PBEsol run on AlGaS3 (No. 12) finished: average distance from the S site to its first coordination shell = 2.381 Å
PBEsol run on ordered Mg0.25Hg0.75S (No. 6) finished: average distance from the S site to its first coordination shell = 2.511 Å
LDA run on InGaAl2S6 (Cm) finished: average distance from the S site to its first coordination shell = 2.317 Å
LDA run on InGaS3 (No. 8) finished: average distance from the S site to its first coordination shell = 2.465 Å
PBEsol run on TaVS5 (Pm) finished: average distance from the S site to its first coordination shell = 2.380 Å
PBE+D3(BJ) run on BiSb3S6 (No. 8) finished: average distance from the S site to its first coordination shell = 2.790 Å
PBE+D3(BJ) run on BiSbS3 (No. 8) finished: average distance from the S site to its first coordination shell = 2.822 Å
PBEsol run on ordered Zr0.5Ti0.5S2 (No. 11) finished: average distance from the S site to its first coordination shell = 2.536 Å
PBE run on In2GaAlS6 (Cm) finished: average distance from the S site to its first coordination shell = 2.466 Å
PBE run on SnSi2S6 (No. 5) finished: average distance from the S site to its first coordination shell = 2.154 Å
PBEsol run on SbS2 (No. 15) finished: average distance from the S site to its first coordination shell = 2.557 Å